formula	symmetry	method	result
VNbO5 (vanadium niobium oxide)	#129	PET-OMat-S+D3(BJ) (machine-learned potential)	shear modulus (Hill average) 32.54 GPa; Young's modulus (Hill average) 81.98 GPa; elastic constant C11 187.1 GPa; elastic constant C12 73.15 GPa; elastic constant C13 32.52 GPa; elastic constant C33 37.50 GPa
BaBSe3	#1	SevenNet-0 (machine-learned potential)	shear modulus (Hill average) 6.37 GPa; Young's modulus (Hill average) 16.89 GPa; Poisson's ratio (Hill average) 0.325; longitudinal speed of sound in a polycrystal 2.394 km/s; transverse speed of sound in a polycrystal 1.219 km/s; elastic Debye temperature 131.2 K
PbMgSSe	#12	PET-OMAD-S+D3(BJ) (machine-learned potential)	shear modulus (Hill average) 33.08 GPa; Young's modulus (Hill average) 84.66 GPa; Poisson's ratio (Hill average) 0.280; longitudinal speed of sound in a polycrystal 4.083 km/s; transverse speed of sound in a polycrystal 2.258 km/s; elastic Debye temperature 267.6 K
Y3NiLi2Al3	P-62m	MACE-MPA-0 (machine-learned potential)	shear modulus (Hill average) 32.36 GPa; Young's modulus (Hill average) 80.32 GPa; elastic constant C11 87.44 GPa; elastic constant C12 27.06 GPa; elastic constant C13 37.47 GPa; elastic constant C33 87.53 GPa
Sc-Ru-Ni compound Sc2RuNi	#225	PET-OMat-S (machine-learned potential)	shear modulus (Hill average) 51.41 GPa; Young's modulus (Hill average) 135.4 GPa; elastic constant C11 185.4 GPa; elastic constant C12 91.73 GPa; elastic constant C44 54.69 GPa; Poisson's ratio (Hill average) 0.317
W-Ir-Pt compound W2IrPt	#139	PET-OMat-S (machine-learned potential)	shear modulus (Hill average) 161.2 GPa; Young's modulus (Hill average) 410.1 GPa; energy relative to the Pmm2 structure 39.98 meV/atom; Poisson's ratio (Hill average) 0.272; longitudinal speed of sound in a polycrystal 5.020 km/s; transverse speed of sound in a polycrystal 2.810 km/s
Hg7S6Se	#160	Stillinger-Weber (force field)	shear modulus (Hill average) 23.30 GPa; Young's modulus (Hill average) 62.53 GPa; elastic constant C11 100.0 GPa; elastic constant C12 50.68 GPa; elastic constant C13 46.90 GPa; elastic constant C33 103.3 GPa
Nb-Ta-Mo compound Nb3TaMo4	#123	PET-MAD-S 1.6 (machine-learned potential)	shear modulus (Hill average) 65.86 GPa; Young's modulus (Hill average) 173.5 GPa; elastic constant C11 280.6 GPa; elastic constant C12 96.95 GPa; elastic constant C13 97.56 GPa; elastic constant C33 279.0 GPa
Ac2SeSBr2	#115	PET-OMat-S (machine-learned potential)	shear modulus (Hill average) 12.16 GPa; Young's modulus (Hill average) 33.37 GPa; elastic constant C11 59.24 GPa; elastic constant C12 51.32 GPa; elastic constant C13 23.21 GPa; elastic constant C33 77.36 GPa
AgHg2InSe4 (silver mercury indium selenide)	#121	SevenNet-l3i5 (machine-learned potential)	shear modulus (Hill average) 12.69 GPa; Young's modulus (Hill average) 34.63 GPa; elastic constant C11 53.23 GPa; elastic constant C12 37.72 GPa; elastic constant C13 37.73 GPa; elastic constant C33 51.40 GPa
Sc-Pt-Zn compound Sc3Pt2Zn	#123	HSE06 hybrid DFT	shear modulus (Hill average) 56.07 GPa; Young's modulus (Hill average) 144.4 GPa; elastic constant C11 180.6 GPa; elastic constant C12 96.23 GPa; elastic constant C13 74.85 GPa; elastic constant C33 170.0 GPa
Na2BaSnBr6 (sodium barium tin bromide)	#146	MACE-MPA-0 (machine-learned potential)	shear modulus (Hill average) 5.80 GPa; Young's modulus (Hill average) 15.45 GPa; elastic constant C11 24.60 GPa; elastic constant C12 13.70 GPa; elastic constant C13 11.20 GPa; elastic constant C33 19.09 GPa